Calculated properties

Q: What does GGA-PBEsol give for orthorhombic SnMgS3 (Pnma)?
A: The B_0 is 69 GPa.